First-principles data

The (100) surface of MgGeO3 in C2/m (5.3 Å film) was studied in PBEsol, where its ionization energy equals 6.51 eV.
Within PBEsol, the (001) surface of GeSiO4 in P21/c (4.7 Å film) is found to have an ionization energy of 8.25 eV.